Computed values

compound, space group, case, method, remark, result
monoclinic HfO2, P21/c, "As on Hf's site, net spin 0 μB at charge -3 and 1 μB at charge -4", HSE06, "one charge is never the lowest (negative U); the same atoms are lower as another defect; a lower electronic state was found; it has rearranged away from the named sites; other motions may carry the capture; one vibration describes it poorly; the host also self-traps holes; from an extrapolated curve; such barriers missed their lab check, and real ones can be far lower", "non-radiative hole-capture barrier by Marcus theory, starting from charge state -4 0.49 eV"
MnO⁻ + Br dissociation channel of electron attachment to an isolated MnOBr molecule, -, -, PBE0-D3(BJ)//ωB97X-D3(BJ), not checked against measurements, 0 K thermochemical limit for the reaction 1.97 eV
"Pb-doped Sr2TiO4 (Ruddlesden-Popper phase, 4 Sr replaced per 4 formula units)", -, "lowest arrangement found, stress-free, space group P21/m, the ideal Ruddlesden-Popper cell's axes a ≤ b, single domain at 0 K and fixed strain", r2SCAN+rVV10 with PBEsol's Born charges and ε∞, this method missed its lab check, dielectric constant along a between fields of ±1 MV/cm 54.7; dielectric polarisation induced along a by a 1 MV cm⁻¹ field 4.75 μC/cm2; capacitive energy density at an a-axis electric field of 1 MV/cm 2.35 J/cm³
CsCl-type LiHg, Pm-3m, -, RPBE + Boltzmann transport with electron-phonon scattering, the same calculation in r2SCAN missed its lab check on Hall coefficients for a constant mean free path, "normal Hall coefficient at 295 K (low field, negative for n-type conduction) -1.19 ×10⁻¹⁰ m³/C; Hall mobility limited by electron-phonon scattering at T = 295 K 10 cm² V⁻¹ s⁻¹"
gas-phase protolysis Rh(acac)(cod) + HCl → Rh(cod)Cl + Hacac, -, "Hacac: acetylacetone (enol), acac: acetylacetonate, cod: 1,5-cyclooctadiene", ωB97M-V//ωB97X-D3(BJ), this method missed its lab check on activation energies; the saddle lies below the separated products, enthalpy barrier at 298 K with respect to the free reactants on the singlet potential energy surface 18.5 kJ/mol
monolayer of SnTe isostructural with SnS, -, "at +2% strain along the armchair axis with the other axis held, uniform polarization reversal at fixed lattice", PBEsol, not checked against measurements, E_barrier (polarization switching) 0.93 meV per 4-atom cell
wurtzite CoO(0001) with 5.7 bridging OH per nm² (a model of native cobalt oxide), -, "reaction MoO2Cl2 → MoO2Cl* + Cl*, 1.40 nm² cell", optB88-vdW//r2SCAN+rVV10, not checked against measurements; other bonds change too; this method nearly closes the oxide's gap, reaction energy from the separated reactants to the adsorbed products -2.93 eV
the gas-phase dissociative electron attachment e⁻ + SnH(NH2)2 → SnH(NH2) + NH2⁻, -, -, CCSD(T)//ωB97X-D3(BJ), not checked against measurements, 0 K thermochemical limit for the reaction 0.82 eV
monoclinic ZrO2, P21/c, "As on Zr's site, charge -2, spin 1/2, about C1 symmetry, nucleus: As with 2 O at 1.84 to 1.85 Å, part of the defect and with the most spin", DD-PBE0 on HSE06 geometries, this charge is never the stable one, arsenic-75 quadrupolar coupling constant C_Q -246 MHz; spin-up minus spin-down electron count in the atom's Voronoi cell 0.598 electrons
gas-phase reaction Al(C2H5)Cl2 → AlHCl2 + C2H4, -, -, RPBE//PBE0-D3(BJ), the same calculation in ωB97M-V missed its lab check on main-group barriers, activation enthalpy at 298 K (one step) 141.7 kJ/mol
a-GaZnO (Ga:Zn = 1:2), -, "O atom (of a hydroxyl; neighbours Ga at 1.88 Å (which has 4 O), Zn at 1.98 Å (4 O), Zn at 2.24 Å (5 O); H at 1.003 Å; 1.0 Å from the defect) at interstitial H (charge +1; as a hydroxyl; nearest metals Ga at 2.4 Å, Zn at 2.5 Å, Zn at 2.5 Å, Zn at 2.6 Å and Zn at 2.8 Å)", r2SCAN, "not checked against measurements; a learned potential made the glass; includes a lasting rearrangement of the glass; without the cell's charged background, about 0.2 eV higher per unit of positive charge; with the core hole its sign may differ", "initial-state chemical shift of the O 1s binding energy from its mean in the defect-free film 1.27 eV; O 1s binding energy shift without final-state effects, relative to the same atom in the absence of the defect 1.77 eV"
"NO adsorbed on bare α-quartz SiO2(0001), closed by siloxane bridges", -, "coverage 0.70 per nm², intact", r2SCAN+rVV10, -, "E_def(surface) 0.00 eV; deformation energy of the adsorbate 0.00 eV; adsorbate-surface interaction energy E_int at the adsorbed geometry -0.14 eV; E_ads,nl (nonlocal dispersion part of the adsorption energy) -0.08 eV; ΔE_ZPE on adsorption 0.02 eV; top harmonic vibrational wavenumber of the adsorbate 1951 cm⁻¹"
hexagonal La2O3, P-3m1, substitutional nickel impurity at the lanthanum site, r2SCAN, -, "unpaired-spin count for q = +3 2; unpaired-spin count for q = 0 1; unpaired-spin count for q = -1 2; unpaired-spin count for q = -2 1; unpaired-spin count for q = -3 0.0; local magnetic moment on the Ni atom in charge state +3, within its PAW sphere 1.05 μ_B"
gas-phase dissociative electron attachment e⁻ + InMe3(NMe3) → InMe2(NMe3)⁻ + CH3, -, -, ωB97M-V//ωB97X-D3(BJ), not checked against measurements, 0 K thermochemical limit for the reaction 2.07 eV
the gas-phase ion-pair formation e⁻ + MoF(OH) → Mo(OH)⁺ + F⁻ + e⁻, -, -, CCSD(T)//ωB97X-D3(BJ), not checked against measurements, 0 K thermochemical limit for the reaction 9.65 eV
alpha-Al2O3, R-3c, "Mg on Al's site next to a vacancy of O, charge 0, spin 1/2, about C1 symmetry, nucleus: O with 4 Al at 1.87 to 1.98 Å, 3.26 Å from the atom with the most spin", HSE06, -, "¹⁷O hyperfine coupling (A_xx + A_yy + A_zz)/3 -31.0 MHz; oxygen-17 anisotropic hyperfine constant b, defined by A∥ = a + 2b -5.51 MHz; e²qQ/h for ¹⁷O 2.54 MHz; EFG asymmetry parameter η 0.37; spin-up minus spin-down electron count in the atom's Voronoi cell 0.046 electrons; PAW-sphere s spin population of the atom 0.004 electrons"
AlNi, Pm-3m, "[1-11] step on the (110) surface, unreconstructed, one layer high, from the vicinal (3 2 -1) surface with terraces 5.8 Å wide, for the Al atom with 10 neighbours within 2.98 Å", PBEsol, -, outward relaxation perpendicular to the vicinal surface relative to the bulk-terminated position 0.09 angstrom; mean signed deviation of bond lengths from their bulk values 0.5 %
amorphous In-Ga-Zn oxide (In:Ga:Zn = 4:1:1), -, "O atom (bonded to 2 In and 1 Ga; 2.55 Å from the defect) at an O vacancy holding two H (charge 0; as two H on metals; the missing O was bonded to 3 In and 1 Ga; nearest metals In at 2.2 Å, In at 2.2 Å, In at 2.2 Å, Ga at 2.3 Å and In at 3.1 Å)", r2SCAN, not checked against measurements; a learned potential made the glass; with the core hole its sign may differ, "initial-state chemical shift of the O 1s binding energy from its mean in the defect-free film -0.21 eV; O 1s binding energy shift without final-state effects, relative to the same atom in the absence of the defect -0.14 eV"
transfer of the cyclo-CCHCHCHCH ligand from the Co adatom of Co(cyclo-CCHCHCHCH)* to the Co(0001) surface, -, -, r2SCAN+rVV10//rev-vdW-DF2, the same calculation in rev-vdW-DF2 missed its lab check; the saddle has no imaginary mode on a rigid slab; its magnetic state may differ from rev-vdW-DF2's, activation barrier relative to the adsorbed reactant 0.69 eV
CH2CH_ads → C2H2_ads + H_ads on aluminum-terminated Al3Ti(110), -, -, r2SCAN+rVV10//rev-vdW-DF2, the same calculation in rev-vdW-DF2 missed its lab check, activation barrier relative to the adsorbed reactant 0.69 eV
4-layer stack of BN in Ab Bc Ca Bc stacking, -, "sites lettered from the bottom, anions in capitals", rev-vdW-DF2, not checked against measurements, "lattice constant a (taken from the isolated layer and kept fixed) 2.509 angstrom; interlayer binding energy per interface 21.13 meV/Å²; electrostatic potential step Δφ across the slab (vacuum above minus below) 141.0 mV; 2D polarization P_z (+z upward, normal to the layers) 1.248 pC/m"
diamond-cubic Ge, Fd-3m, "substitutional potassium, in the growth that favours it most, with chemical potentials relative to the elements of -0.58 eV for K and 0 eV for Ge", r2SCAN with HSE06 band edges + a hydrogenic model with r2SCAN's band mass, an unsure finite-size correction; not converged with the cell's size; not checked against measurements, energy of formation for net charge 0 with the electron chemical potential at the VBM 4.45 eV
self-trapped holes (a peroxide at charge +2) in amorphous In-Zn oxide (In:Zn = 1:3), -, "on atoms within a few Å of an O site at the top of the valence band, originally bonded to Zn at 1.96 Å, Zn at 2.03 Å, In at 2.17 Å, In at 2.18 Å", DD-PBE0, "a learned potential made the glass; not checked against measurements, and a related check on crystals missed; one site in one model", E_c − ε(2+/0) 1.56 eV; ε(2+/0) − E_v 1.22 eV
CH2ICH adsorbed on Ru(0001), -, -, rev-vdW-DF2, "some starts fell apart, so it may be short-lived", minimum bond length from adsorbed-species carbon to surface ruthenium 2.09 angstrom; minimum bond length from adsorbed-species hydrogen to surface ruthenium 1.84 angstrom; minimum bond length from adsorbed-species iodine to surface ruthenium 2.66 angstrom; longest C–H bond in the adsorbed species 1.21 angstrom; C-C bond length of the adsorbed species 1.50 angstrom; C–I bond length in the adsorbate 2.25 angstrom